Simulation summary

Crystal & Space group & Functional & Mean free path at which the normalized cumulative κph reaches 0.5 at room temperature in r²SCAN+U BTE calculations [nm] & Relative weight of four-phonon processes in the scattering of heat-conducting phonons at room temperature (r2SCAN+U Boltzmann transport) [%] \\
\hline
BaMg₂O₈V₂ & I4₁/acd, #142 & r2SCAN+U & 18.8 & 4.9 \\
Ba₃Fe₂O₆ & I4/mmm, #139 & r2SCAN+U & 40.0 & 4.5 \\